Calculated properties

HSE gives a vacancy of Si next to interstitial H in 4H-SiC (P63mc) (4H polytype, charge 0, spin 3/2, on the hexagonal site of Si, about C3v symmetry, nucleus: C with 1 H at 1.11 Å and 3 Si at 1.87 Å, 3.34 Å from the atom with the most spin) (remark: a state with opposed spins is lower; not HSE06's ground state) an isotropic ¹³C hyperfine coupling a of 6.99 MHz, an axial ¹³C hyperfine coupling b (A∥ = a + 2b) of 1.64 MHz, a net spin on the atom (in its Voronoi cell) of 0.040 electrons, a net s spin on the atom (in its PAW sphere) of 0.004 electrons and a net p spin on the atom (in its PAW sphere) of 0.030 electrons. RPBE + transition-state theory with r2SCAN vibrations predicts that Os₂Al₃ (I4/mmm, No. 139) (0.2 at.% excess Os) (remark: the same calculation in r2SCAN missed its lab check on diffusion in compounds; uses lower magnetic states in which it wasn't relaxed; a lower path may exist) has a Arrhenius activation energy at 300 °C of the net-transport (not tracer) diffusivity of whole formula units (in the basal plane) of 2.47 eV, a log10 of the net-transport (not tracer) diffusivity of whole formula units in cm²/s at 100 °C (in the basal plane) of -36.9, a log10 of the net-transport (not tracer) diffusivity of whole formula units in cm²/s at 300 °C (in the basal plane) of -25.2 and a log10 of the net-transport (not tracer) diffusivity of whole formula units in cm²/s at 400 °C (in the basal plane) of -22.0.